a single Co adatom on Cu(111) with Zn in a quarter of its top layer by r2SCAN+rVV10 (remark: the added element's arrangement is assumed) => distance to the closest Cu atom at the transition state for the easiest surface hop 2.29 Å, saddle-point height over the outermost atom of the clean surface, lowest-energy hopping path 1.71 Å, Bader charge at the transition state for the most favourable hop 0.18 e, adatom local spin magnetic moment, magnitude, by Hirshfeld analysis at the saddle of the minimum-barrier hop 2.13 Bohr magnetons